First-principles data

## BiSb3Se2Te4, sheet
DFT (PBEsol) results
electron affinity: 4.58 eV

## tetragonal BiOCl [P4/nmm], sheet, 1 layer
HSE06@PBE results
electron affinity: 4.39 eV

## cerussite (lead carbonate), (010) surface plane, 7.7 Å film
DFT (PBEsol) results
electron affinity: 3.29 eV

## rhombohedral BaSrNF [R3m], (11-20) surface plane, 5.8 Å film
HSE06@PBE results
electron affinity: 1.66 eV